Calculated properties

formula & system & theory & remark & result \\
\hline
Si(100)-(2×1) surface with every surface dimer terminated by one H per atom & etch step (*Si)2SiF2 + H2O(g) → (*Si)SiF2(OH) + *SiH (H2O breaking the Si-Si back bond; once the site has reacted with 1 HF), 1.18 nm^2 surface supercell & RPBE//r²SCAN+rVV10 & not checked against measurements & pre-reaction adsorption energy, negative for a bound state 0.17 eV; reaction energy with the separated reactants as the zero of energy -0.26 eV \\
α-cristobalite SiO2(101) with 4.9 Cl per nm² & etch step (*O)3SiCl + H2O(g) → (*O)3Si(OH) + HCl(g) (H2O replacing Cl), 1.63 nm² cell & r²SCAN+rVV10 & not checked against measurements & pre-reaction adsorption energy, negative for a bound state -0.29 eV; E_rxn, isolated reactants to isolated products -0.20 eV; reaction energy from the separated reactants to the adsorbed products, before desorption -0.46 eV; E_des of the gaseous product 0.26 eV \\